Simulation summary

According to PET-OMat-S (machine-learned potential), a (10-11) slab of rhombohedral Rh$_{2}$ZnSn$_{4}$ in R-3m (film thickness 3.7 Å) has a surface energy of 0.74 J m-2.
According to HISS+SOC, a (11-20) slab of rhombohedral TaVMoC$_{2}$ in R3m (film thickness 4.5 Å) (remark: doubtful: it includes the strain energy of another functional's geometry) has a surface energy of 3.33 J m-2.
At the r2SCAN meta-GGA level, a (010) slab of monoclinic Sc$_{3}$Hf$_{2}$ZrN$_{6}$ in C2/m (film thickness 4.8 Å) shows a surface energy of 3.31 J m-2.
According to DFT (PBEsol), the (10-10) surface of Mo3Co3Al2 in R32 (6.0 Å film) has a surface energy of 2.52 J m-2.
At the rVV10 level, the (010) surface of Nb5Cr in Cmmm (20.0 Å film) (remark: doubtful: it includes the strain energy of another functional's geometry) shows a surface energy of 2.24 J m-2.
At the r²SCAN+rVV10 level, a (100) slab of tetragonal BaIrNiAs$_{2}$ in I-4m2 (film thickness 8.0 Å) shows a surface energy of 0.83 J m-2.
According to PET-OMat-S (machine-learned potential), a (11-20) slab of hexagonal HfAuAl in P6$_{3}$/mmc (film thickness 4.4 Å) has a surface energy of 1.40 J m-2.
At the MACE-MPA-0 (machine-learned potential) level, the (100) surface of CoPt8 in I4/mmm (12.4 Å film) shows a surface energy of 2.12 J m-2.
At the r²SCAN+rVV10 level, a (001) slab of tetragonal RhPt$_{2}$ in I4$_{1}$/amd (film thickness 11.6 Å) (remark: doubtful: it includes the strain energy of another functional's geometry) shows a surface energy of 2.79 J m-2.
According to PET-OMat-S (machine-learned potential), a (110) slab of tetragonal Ti$_{3}$Co$_{2}$ in P4/mmm (film thickness 4.2 Å) has a surface energy of 1.60 J m-2.
At the DFT (PBEsol) level, a (001) slab of monoclinic CoCu$_{2}$Al$_{4}$ in C2/m (film thickness 8.0 Å) shows a surface energy of 1.15 J m-2.
At the r²SCAN+SOC level, a (010) slab of orthorhombic Pb$_{4}$CdS$_{5}$ in Immm (film thickness 11.7 Å) (remark: doubtful: it includes the strain energy of another functional's geometry) shows a surface energy of 0.15 J m-2.